Computed values

PtRh$_{2}$La$_{3}$ (P6$_{3}$22) / r²SCAN / net moment 0.00 μB per atom
MgSbTe (P4/mmm) / r2SCAN+rVV10 / net moment 0.00 μB per atom